Computed values

Q: What does GGA-PBEsol give for GaAlO3 in Cm (ε_biax = -1.6% in the (100) plane)?
A: The hole mass (harmonic mean over directions) is 3.663 m_e, the energy relative to the unstrained cell is 4.606 meV/atom and the mean in-plane stress, positive in tension is -4.534 GPa.